Compound & Symmetry & Case & Theory & Mean transverse strain [%] \\
\hline
ordered MgS$_{0.5}$Se$_{0.5}$ & P$\bar{4}$m2, tetragonal & -1.2% uniaxial deformation along [001] & r2SCAN meta-GGA & 0.492 \\
La2O2Te & I4/mmm & +2.25% uniaxial strain along [110] & r2SCAN meta-GGA & -0.558 \\
Cu$_{2}$ZnGeTe$_{4}$ & I$\bar{4}$2m, tetragonal & -1.5% uniaxial deformation along [110] & r2SCAN meta-GGA & 0.427 \\
α-Al$_{4}$SiC$_{4}$ & - & +2% uniaxial deformation along [1$\bar{1}$00] & HSE06 hybrid DFT & -0.391 \\